First-principles data

1. diamond cubic Si [Fd-3m], Au_i, charge +1, defect conc. 1E20 cm-3, w/o free-carrier scattering: HSE06 (partly with r2SCAN force constants) + T-matrix and Boltzmann transport (remark: the same calculation in r2SCAN missed its lab check on dopants that give free carriers; from a small supercell, whose images affect the defect strongly; rough, as an atom is too loosely held to be harmonic) lattice thermal conductivity κL at 200 K 60.3 W/(m·K), lattice thermal conductivity κL at 400 K 42.1 W/(m·K), lattice thermal conductivity κL at 600 K 32.9 W/(m·K)
2. C96H54 model of a-C:H at 36 at% H, one CO2 molecule, static, min.-energy site, 1 cell, d(center–nearest atom) = 2.44 Å in pristine glass, min. contact d(O···H) = 2.48 Å: r2SCAN+rVV10 (remark: the glass is a bond-switching model; for the intact gas, which may also react with the glass) maximum guest harmonic frequency in the frozen-host approximation 2400 cm^-1, 2nd highest harmonic vibrational wavenumber of the guest in the rigid glass 1350 cm^-1, 3rd highest guest harmonic frequency in the frozen-host approximation 630 cm^-1, 4th highest harmonic frequency from the guest-only partial Hessian 620 cm^-1, 5th highest harmonic frequency from the guest-only partial Hessian 100 cm^-1, 6th highest harmonic frequency from the guest-only partial Hessian 100 cm^-1
3. α-Ga2O3 [R-3c], B on Ga's site, neutral, B relaxed off the site, averaged over directions: PBEsol (partly with r2SCAN force constants) + T-matrix and Boltzmann transport (remark: the same calculation in r2SCAN missed its lab check; the change in the bonds probably reaches beyond the atoms calculated) defect density threshold for 10% suppression of κph at room temperature 5.9e+19 cm⁻³
4. otherwise H-covered Ge(001)-2×1, reaction Ge2H6(g) → GeH3* + GeH3* (dissociative adsorption) at the two atoms of one dimer (bare Ge and bare Ge), 2.56 nm² cell: r2SCAN+rVV10 ZPE(TS) − ZPE(adsorbed state) -0.07 eV, ZPE correction to the apparent activation barrier, measured from the separated reactants -0.06 eV, change in the pre-reaction adsorption energy on including ZPE 0.01 eV